DFT results

We ran ωB97X-D3(BJ) on gaseous Si(SiH3)F3⁻ (doublet, anion of: trifluoro(silyl)silane) (remark: the ion is at best metastable) and found that its largest F-Si-Si angle (at the central atom) is 150 degrees.